DFT results

Compound	Case	Functional	Distance from Ta to O (the 3 nearest O) [Å]	Stretching force constant between Ta and O (the 3 nearest O) [eV/Å²]	Distance from Ta to O (the 4th to 6th nearest O) [Å]	Stretching force constant between Ta and O (the 4th to 6th nearest O) [eV/Å²]
sapphire (aluminium oxide)	Ta at the Al position (Ta_Al), q = +2	PBEsol	1.91	18.4	2.04	7.3